Calculated properties

* RuSi3Yb [I4mm, #107]: r2SCAN bulk modulus 120 GPa
* As6Rh7Y4 [Im-3m, #229]: r2SCAN E_f -1.1 eV atom⁻¹
* CoCs2NaPd3Te6 [R-3m, #166]: r2SCAN bulk modulus 31 GPa
* Si6Ta2W [I4/mmm, #139], (105) surface: r2SCAN+rVV10 WF 4.8 eV
* MgHfZrN3 [C2/m]: r2SCAN, for the best-conducting or the mean polarisation lowest plasmon energy for the most conductive or the average polarisation 2.06 eV
* O13Ti7 [P-1, #2]: derived from Berry phases for the Born charges (r2SCAN+U) largest principal component of the Born dynamical charge on titanium 8.51 e
* Be2GeSe4 [I-4], (112) surface: r2SCAN+rVV10 surface energy 0.6 J/m^2
* Cd2Co2In3Sc4 [P2/m, #10]: r2SCAN volume 20 Å^3/atom
* MoSc2Tc3 [P6_3/mmc, #194], (10-13) surface: r2SCAN surface energy 2.4 J/m^2
* Cu6Mg2Si3 [Ibam, #72]: r2SCAN calculated density 5.78 g cm⁻³, E_compound − E_competing phases 234 meV/atom, E_coh per atom 3.65 eV atom⁻¹, total DOS at the Fermi energy 0.26 per eV per atom
* Ho8Na6O18 [P2_1/c, #14]: r2SCAN0, of the electrons alone, at long wavelengths real part of the refractive index 1.754, birefringence Δn 0.065
* strontium arsenate [R-3m, #166]: HSE06 calculated lowest direct bandgap 6.21 eV, calculated band gap in the presence of spin-orbit coupling 6.14 eV
* N2RbTa [Pna2_1, #33], temperature: 300: HSE06 phonon thermal conductivity along c at 300 K from Boltzmann transport calculations with the HSE06 hybrid functional 1.40 W m-1 K-1
* Li6Mg2O30Sb5Ta5 [P1, #1]: r2SCAN, an upper bound E_nonpolar − E_polar 1.4 meV/atom, polarization switching barrier 12.3 meV/atom
* potassium pentaselenide [C2/m, #12], gap: HSE06, wavelength: 589, thickness: 100: r2SCAN with independent particles and HSE06's gap polarization-dependent absorption edge shift 0.58 eV, α at λ = 589 nm 22.24 per μm, photovoltaic efficiency limit for an absorber thickness of 100 nm 17.9 %, IPA optical dielectric constant 9.49
* AsKMgO4 [P6_3, #173]: a learned potential, harmonic, on a structure that the potential relaxed and DFT didn't lowest Γ-point optical phonon frequency from a machine-learned potential (negative if imaginary) 36 cm-1, ML-potential frequency of the top Gamma-point phonon excluding the LO shift 954 cm-1, lowest vibrational wavenumber among modes that double the unit cell (machine-learned force field, negative when imaginary) 16 cm-1, MLIP minimum phonon frequency ω_min (negative if imaginary, otherwise 0) 0 cm-1, highest phonon wavenumber calculated with a machine-learning force field 969 cm-1, MLIP-predicted mean phonon wavenumber 382 cm-1
* VBO4 [C2221]: r2SCAN+U magnetic moment 0.0 μB per atom
* O3VZn [Cc, #9]: r2SCAN volume 10 Å^3/atom
* BiCs3Te3 [P2_13, #198], temperature: 300: Boltzmann equation in PET-MAD, on a structure that the potential relaxed and DFT didn't coherence fraction κC/κL at 300 K (MLIP, BTE) 47.87 %, Γ_4ph/Γ_total of heat-carrying modes (300 K, BTE, ML potential) 12.2 %, Λ50 at 300 K (phonon BTE, MLIP) 7.7 nm, lattice thermal conductivity κa at 300 K (Boltzmann transport, ML potential) 0.15 W m-1 K-1, MLIP-based phonon thermal conductivity in the b direction at 300 K from Boltzmann transport theory 0.15 W m-1 K-1, κL along c at 300 K (MLIP-BTE) 0.15 W m-1 K-1
* SrSi4O9 [P-6c2], (10-12) surface: r2SCAN surface energy 1.3 J/m^2
* HfMoO7Ti [Cmcm, #63], gap: HSE06, wavelength: 589, thickness: 500: r2SCAN with independent particles and HSE06's gap, where absorption reaches 1 per μm (remark: by direct transitions alone, 0.74 eV above the indirect gap) optical absorption edge taken at α = 1 μm⁻¹ 2.15 eV
* Ti5O8 [C2/m]: r2SCAN volume 11 Å^3/atom
* AlInTe3 [Cc, #9]: r2SCANh calculated band-gap energy 2.0 eV
* K2MgTe2 [Cmc21]: r2SCAN electronic part of the relative permittivity at the r²SCAN level 4.15
* BNbRu [Pmma, #51]: time-dependent r2SCAN main EELS peak energy (TDDFT) 25.1 eV
* RbCuTeSe3 [P212121]: r2SCAN calculated density 4.87 g cm⁻³, E_compound − E_competing phases 15 meV/atom, E_coh per atom 2.90 eV atom⁻¹
* LaO5Tc [I4_1/amd, #141]: r2SCAN volume 18 Å^3/atom
* RhSbSe [P2_13, #198]: HSE06 calculated lowest direct bandgap 1.54 eV
* As5S3Th4 [P4mm, #99], (001) surface: r2SCAN+rVV10 surface energy 0.8 J/m^2
* As2Pd7Pm [Fm-3m, #225]: r2SCAN E_f -0.6 eV atom⁻¹
* Cs2O3SW [P-3, #147], (0001) surface: r2SCAN surface energy 0.1 J/m^2
* Tl2(HF2)F [Immm]: HSE06 with spin-orbit coupling where it matters, at 300 K HSE06 hole DOS mass 3.78 mₑ